MgCd2Sc6In3 (space group C2/m, No. 12) by PET-OMat-S (machine-learned potential) (remark: doubtful: the cell and its end members may not have kept one structure) -> MgSc2In–CdSc2In mixing energy (P4/mmm endmembers as reference) 0.548 meV per atom